Calculated properties

Within r²SCAN, an Au atom occupying a Zn lattice site in CuZnRhO₄ (space group Imma) (1 in 4) is found to have an average DOS within approximately ±0.4 eV of the Fermi level of 0.590 states/eV per atom.

Within BEEF-vdW, a Sn atom occupying a Sb lattice site in SrPdSb (space group P6₃/mmc) (1 in 8) is found to have an average DOS within approximately ±0.4 eV of the Fermi level of 0.710 states/eV per atom.

A neutral Ga vacancy defect in ScAuGa (space group P6₃/mmc) (36-atom cell) was studied in GGA-PBEsol, where its average DOS within approximately ±0.4 eV of the Fermi level equals 0.607 states/eV per atom.

A vanadium atom occupying a W lattice site (site 1 of 2) in ordered W₁.₅Mo₁.₅Al (space group Pmm2) (1 in 12) was studied in HSE03, where its average DOS within approximately ±0.4 eV of the Fermi level equals 0.350 states/eV per atom.